DFT results

Pnma Co2Si(001) on R-3m B6As(10-11); r2SCAN+rVV10 with HSE06 band edges (remark: this method failed a lab check: a barrier's change between two metals on one substrate); Ec − EF at the interface 1.58 eV; EF − Ev at the interface 1.81 eV
TiSi2(010) [Cmcm]/SrMg2N2(10-11) interface; r2SCAN+rVV10 with HSE06 band edges (remark: this method failed a lab check: a barrier's change between two metals on one substrate); Ec − EF at the interface 1.00 eV; EF − Ev at the interface 1.94 eV
TiN(100)/ScAuSn(100) interface; r2SCAN+rVV10 with HSE06 band edges (remark: this method failed a lab check: a barrier's change between two metals on one substrate); Ec − EF at the interface 0.322 eV; EF − Ev at the interface -0.167 eV
P63/mmc Mg(10-10) on P-3m1 BaMg2As2(10-11); r2SCAN+rVV10 with HSE06 band edges (remark: this method failed a lab check: a barrier's change between two metals on one substrate); Ec − EF at the interface 0.349 eV; EF − Ev at the interface 1.22 eV
Fm-3m LuS(100) on Pnma YScO3(100); r2SCAN+rVV10 with HSE06 band edges (remark: this method failed a lab check: a barrier's change between two metals on one substrate); Ec − EF at the interface 1.80 eV; EF − Ev at the interface 4.50 eV
ScAl3(100)/MgF2(100) interface; r2SCAN+rVV10 with HSE06 band edges (remark: this method failed a lab check: a barrier's change between two metals on one substrate); Ec − EF at the interface 1.87 eV; EF − Ev at the interface 7.77 eV
Ni(001) coating on SrO(001); r2SCAN+rVV10 with HSE06 band edges; Ec − EF at the interface 1.77 eV
Cr(100)/PbZrO3(001) interface; r2SCAN+rVV10 with HSE06 band edges (remark: this method failed a lab check: a barrier's change between two metals on one substrate); Ec − EF at the interface -0.0918 eV; EF − Ev at the interface 3.63 eV
Nb/SiGe(100) interface; r2SCAN with HSE06 band edges (remark: this method failed a lab check: a barrier's change between two nitrides or other such compounds on Si or Ge); Ec − EF at the interface 0.486 eV; EF − Ev at the interface 0.548 eV
P4/mmm PdHg(111) on I-4 ZnAl2Te4(100); r2SCAN+rVV10 with HSE06 band edges (remark: this method failed a lab check: a barrier's change between two metals on one substrate); Ec − EF at the interface 1.45 eV; EF − Ev at the interface 0.745 eV
Mo(110) on ZrO2(100) (polar orthorhombic hafnia structure); r2SCAN+rVV10 with HSE06 band edges; Ec − EF at the interface 1.22 eV
TaSi2(10-10)/CaBr2(110) interface; r2SCAN+rVV10 with HSE06 band edges (remark: this method failed a lab check: a barrier's change between two metals on one substrate); Ec − EF at the interface 1.88 eV; EF − Ev at the interface 4.01 eV
I4/mmm MoSi2(101) on C2/m BaBiO3(010); r2SCAN+rVV10 with HSE06 band edges (remark: this method failed a lab check: a barrier's change between two metals on one substrate); Ec − EF at the interface -0.127 eV; EF − Ev at the interface 0.715 eV
Ti/InAlAs2(001) interface; r2SCAN with HSE06 band edges (remark: this method failed a lab check: a barrier's change between two contacts on one III–V crystal; this method failed a lab check: a barrier's change between two nitrides or other such compounds on Si or Ge); Ec − EF at the interface 0.578 eV; EF − Ev at the interface 0.782 eV
BaMoO3(100)/Si(100) interface; r2SCAN+rVV10 with HSE06 band edges (remark: this method failed a lab check: a barrier's change between two metals on one substrate); Ec − EF at the interface 0.940 eV; EF − Ev at the interface 0.176 eV
hexagonal Co(10-10)/LaBO3(100) interface; r2SCAN+rVV10 with HSE06 band edges (remark: this method failed a lab check: a barrier's change between two metals on one substrate); Ec − EF at the interface 3.09 eV; EF − Ev at the interface 3.64 eV
Nb3Au(111)/Ba2Bi2O5(100) interface; r2SCAN+rVV10 with HSE06 band edges (remark: this method failed a lab check: a barrier's change between two metals on one substrate); Ec − EF at the interface 0.728 eV; EF − Ev at the interface 2.00 eV
hexagonal YSi2(10-10)/Mg3P2(110) interface, coincidence cell 2; r2SCAN+rVV10 with HSE06 band edges (remark: this method failed a lab check: a barrier's change between two metals on one substrate); Ec − EF at the interface 0.300 eV; EF − Ev at the interface 1.93 eV
Fe(110)/TeO3(12-32) interface; r2SCAN+rVV10 with HSE06 band edges (remark: this method failed a lab check: a barrier's change between two metals on one substrate); Ec − EF at the interface 0.232 eV; EF − Ev at the interface 2.91 eV
TaSi2/Ge(111) interface; r2SCAN with HSE06 band edges; Ec − EF at the interface 0.606 eV; EF − Ev at the interface 0.0471 eV
Ag(100)/CaZrO3(010) interface; r2SCAN+rVV10 with HSE06 band edges (remark: this method failed a lab check: a barrier's change between two metals on one substrate); Ec − EF at the interface 2.11 eV; EF − Ev at the interface 3.52 eV
Pt(111) on AlF3(11−20) (rhombohedral trifluoride structure); r2SCAN+rVV10 with HSE06 band edges; Ec − EF at the interface 2.47 eV
WSi2(101)/B4C(010) interface; r2SCAN+rVV10 with HSE06 band edges (remark: this method failed a lab check: a barrier's change between two metals on one substrate); Ec − EF at the interface 2.15 eV; EF − Ev at the interface 1.64 eV
MoSi2(101)/ZnTiO3(0001) interface, coincidence cell 2; r2SCAN+rVV10 with HSE06 band edges (remark: this method failed a lab check: a barrier's change between two metals on one substrate); Ec − EF at the interface 1.04 eV; EF − Ev at the interface 3.72 eV
Nb(100)/AlInN2(010) [wurtzite (10-10)] interface; r2SCAN+rVV10 with HSE06 band edges (remark: this method failed a lab check: a barrier's change between two metals on one substrate); Ec − EF at the interface 0.248 eV; EF − Ev at the interface 2.27 eV
Lu/Ga2AsP(110) interface; r2SCAN with HSE06 band edges (remark: this method failed a lab check: a barrier's change between two contacts on one III–V crystal; this method failed a lab check: a barrier's change between two nitrides or other such compounds on Si or Ge); Ec − EF at the interface 1.13 eV; EF − Ev at the interface 0.676 eV
Fm-3m NdS(100) on I4/mmm Ba2HfS4(001); r2SCAN+rVV10 with HSE06 band edges (remark: this method failed a lab check: a barrier's change between two metals on one substrate; 4f levels left out); Ec − EF at the interface -0.540 eV; EF − Ev at the interface 2.16 eV
Ag(111)/AgScSe2(10-10) interface; r2SCAN+rVV10 with HSE06 band edges (remark: this method failed a lab check: a barrier's change between two metals on one substrate); Ec − EF at the interface 0.645 eV; EF − Ev at the interface 0.705 eV
Ag(111)/trigonal Si3N4(10-10) interface; r2SCAN+rVV10 with HSE06 band edges (remark: this method failed a lab check: a barrier's change between two metals on one substrate); Ec − EF at the interface 4.54 eV; EF − Ev at the interface 1.60 eV
Pm-3m RuAl(110) on Fm-3m K2S(110); r2SCAN+rVV10 with HSE06 band edges (remark: this method failed a lab check: a barrier's change between two metals on one substrate); Ec − EF at the interface 0.453 eV; EF − Ev at the interface 2.90 eV
P63/mmc Zr(0001) on Pnma LaYO3(100); r2SCAN+rVV10 with HSE06 band edges (remark: this method failed a lab check: a barrier's change between two metals on one substrate); Ec − EF at the interface 1.63 eV; EF − Ev at the interface 4.73 eV
PrH2(111)/KPrTe2(10-14) interface; r2SCAN+rVV10 with HSE06 band edges (remark: this method failed a lab check: a barrier's change between two metals on one substrate; 4f levels left out); Ec − EF at the interface 0.114 eV; EF − Ev at the interface 1.49 eV